Simulation summary

r2SCAN+rVV10 gives NbSeS2 [P-1] a formation energy of -0.88 eV/atom.
r2SCAN+D4 predicts that monoclinic silver carbonate has a formation energy of -0.87 eV/atom. Experiment gives it a formation enthalpy of -506 kJ/mol (298 K).
r2SCAN+rVV10 gives Na2LuO2 [R-3m] a formation energy of -2.42 eV/atom.
r2SCAN+D4 gives YSI [Pmmn, orthorhombic] a formation energy of -2.10 eV/atom.
r²SCAN gives ReB3 (rhenium triboride) [P-6m2, hexagonal] a formation energy of -0.32 eV/atom.
r²SCAN gives V6ReGa [Pm-3, cubic] a formation energy of -0.25 eV/atom.
r²SCAN gives Sc2RuHg [P4/mmm] a formation energy of -0.62 eV/atom.
HSE06+D3 predicts that AgHg2Te2I [Imm2, orthorhombic] has a formation energy of -0.21 eV/atom.
r²SCAN predicts that ScAs2O4Cl [Amm2, orthorhombic] has a formation energy of -1.93 eV/atom.
r²SCAN predicts that Ba2LaInO5 [Pna21, orthorhombic] has a formation energy of -2.77 eV/atom.
r²SCAN gives CaMgTi2O6 [P42/nmc, tetragonal] a formation energy of -3.31 eV/atom.
r²SCAN gives Be4SiC3 [R-3m, rhombohedral] a formation energy of -0.04 eV/atom.
r²SCAN gives HgZnAsO4 [P-1, triclinic] a formation energy of -1.25 eV/atom.
r2SCAN+rVV10 gives ordered AgAlTe1.5S0.5 [C2, monoclinic] a formation energy of -0.50 eV/atom.
optB86b-vdW gives BiBrF2 [C2/m, monoclinic] a formation energy of -1.80 eV/atom.
r2SCAN+rVV10 predicts that Sr4SnS5 [I4/m, tetragonal] has a formation energy of -2.07 eV/atom.